Simulation summary

crystal & space group & method & remark & formation energy referenced to the P$\bar{3}$m1 phases of TaSe$_{2}$ and NbSe$_{2}$ [meV/atom] \\
\hline
Ta$_{3}$NbSe$_{8}$ & P$\bar{3}$m1 & HSE12s & doubtful: it includes the strain energy of another functional's geometry & -2.154 \\